Simulation summary

crystal	space group	method	refractive index from the r2SCAN meta-GGA	birefringence calculated with r²SCAN	experiment
ScInTe₃	#12	r2SCAN, on the structure from HSEsol, of the electrons alone, at long wavelengths	3.302	0.211	-
Ag₂BeSiTe₄	#82	r2SCAN, on the structure from r2SCANh, of the electrons alone, at long wavelengths	2.987	0.035	-
zinc blende AlSb	-	r2SCAN, on the structure from HSEsol, of the electrons alone, at long wavelengths	3.174	0.000	refractive index 3.2 (optical region)
LiBeSb	#186	r2SCAN, on the structure from r2SCAN, of the electrons alone, at long wavelengths	3.425	0.123	-